Calculated properties

## ordered Cd0.25Zn0.75Te in No. 115, +1.6% biaxial strain in the (001) plane, other dimensions held
r2SCAN meta-GGA results
mean NN distance: 2.705 Å
distance from cadmium to the closest atom in its first coordination shell: 2.839 Å
d_max from Cd to its first coordination shell: 2.839 Å

## Ag2Cu2InSn in No. 107, on the lattice of Pd2Cu2InSn
r2SCAN meta-GGA results
mean NN distance: 2.643 Å
mean Ag-site bond distance (CN = 9): 2.685 Å

## VPt3 in No. 221, +2% uniaxial strain along [111], other dimensions held
r2SCAN meta-GGA results
mean NN distance: 2.756 Å
distance from platinum to the closest atom in its first coordination shell: 2.756 Å
d_max from Pt to its first coordination shell: 2.793 Å

## MgTl2Se4 in P-42m, on the lattice of MgIn2Se4
r2SCAN meta-GGA results
mean NN distance: 2.598 Å
mean Tl-site bond distance (CN = 4): 2.662 Å

## Cs2AuBr in Cmcm, on the lattice of Cs2AuCl
r2SCAN meta-GGA results
mean NN distance: 3.395 Å
mean Br-site bond distance (CN = 6): 3.543 Å

## KBa2SbO5 in No. 71, on the lattice of KBa2BiO5
r2SCAN meta-GGA results
mean NN distance: 2.308 Å
mean Sb-site bond distance (CN = 6): 2.053 Å

## RbO in Immm, on the lattice of CsO
DFT (PBEsol) results
mean NN distance: 2.180 Å
mean Rb-site bond distance (CN = 6): 2.947 Å

## 3R-indium monoselenide, +3.38% shear strain between [1-100] and [11-20]
HSE06+D3 results
mean NN distance: 2.631 Å
distance from indium to the closest atom in its first coordination shell: 2.630 Å
d_max from In to its first coordination shell: 2.788 Å

## ordered MgS0.6Se0.4 in No. 8, +2.4% biaxial strain in the (001) plane, other dimensions held
r2SCAN meta-GGA results
mean NN distance: 2.512 Å
distance from magnesium to the closest atom in its first coordination shell: 2.487 Å
d_max from Mg to its first coordination shell: 2.622 Å

## Ca3S2Te in No. 164, -2.25% biaxial strain in the (0001) plane, other dimensions held
r2SCAN meta-GGA results
mean NN distance: 2.888 Å
distance from tellurium to the closest atom in its first coordination shell: 3.069 Å
d_max from Te to its first coordination shell: 3.069 Å

## tin sesquioxide (Sn2O3) in No. 12, +2% biaxial strain in the (001) plane, other dimensions held
r2SCAN+D3(BJ) results
mean NN distance: 2.077 Å
distance from oxygen to the closest atom in its first coordination shell: 2.040 Å
d_max from O to its first coordination shell: 2.121 Å

## Hf2ZrS2Se4 in No. 12, -3% biaxial strain in the (001) plane, other dimensions held
r2SCAN+D3(BJ) results
mean NN distance: 2.592 Å
distance from hafnium to the closest atom in its first coordination shell: 2.518 Å
d_max from Hf to its first coordination shell: 2.649 Å

## B2NP in No. 31, +1.8% shear strain between [100] and [010]
DFT (PBEsol) results
mean NN distance: 1.671 Å
distance from phosphorus to the closest atom in its first coordination shell: 1.862 Å
d_max from P to its first coordination shell: 1.964 Å

## ordered Cd0.8Zn0.2S0.2Te0.8 in No. 160, -1.5% biaxial strain in the (11-20) plane, other dimensions held
HSE06 hybrid DFT results
mean NN distance: 2.671 Å
distance from zinc to the closest atom in its first coordination shell: 2.633 Å
d_max from Zn to its first coordination shell: 2.689 Å

## β-magnesium silver antimonide, +2.25% biaxial strain in the (100) plane, other dimensions held
r2SCAN meta-GGA results
mean NN distance: 2.939 Å
distance from silver to the closest atom in its first coordination shell: 2.943 Å
d_max from Ag to its first coordination shell: 3.144 Å